formula, symmetry, system, theory, remark, result
(110) Sr3Ca4Zn surface, P4/mmm, 5.5 Å film, DFT (LDA), -, computed band gap 0.00 eV
(110) Sc4GeO8 surface, C2/m, 8.9 Å film, EV93, -, electron affinity 1.82 eV
Au3Ag6In2, -, "slab model of the (001) surface, about 10 Å thick (on the ordered crystal's own axes), with Bi for the outermost Ag", DFT-HSE06, doubtful, work function 3.88 eV
(100) Mn2Fe5Al surface, I4/mmm, 5.8 Å film, HISS, -, computed band gap 0.00 eV
CaRu2O6, P-31m, -, DFT (LDA), doubtful: it includes the strain energy of another functional's geometry, formation energy -1.81 eV/atom
TaSn2SSe5, P3m1, "substitutional lead impurity at the tin site (Pb_Sn) (next to 6 Se), 1 in 8", rVV10, -, density of states within about 0.4 eV of the Fermi level 0.332 states/eV per atom
Zn3SeTe2, Cc, "(010) surface, 12.6 Å film", HISS+SOC, -, ionization energy 5.89 eV
CaMgAuIn, -, "(110) film, about 12 Å thick (on the ordered crystal's own axes)", MS-B86bl, -, work function 3.76 eV
Sr2PdZn, R3m, -, DFT-PBEsol, -, formation energy -0.43 eV/atom
(100) Pb4Se3Te surface, P21/m, 10.1 Å film, DFT-PBEsol, "doubtful: the cells may differ in a second way, such as a distortion that only some of them made, so their differences needn't come from the stated change", ionization energy 4.56 eV
MgLa2Co2, P4/mbm, "(100) surface, 10.9 Å film", DFT-HSE06, doubtful: it includes the strain energy of another functional's geometry, surface energy 0.67 J/m2
ZrSHBr, -, "neutral S-on-Br antisite in a sheet, 48-atom cell", DFT-PBEsol, -, net spin moment of the cell 0.992 μB; largest spin moment on one atom 0.057 μB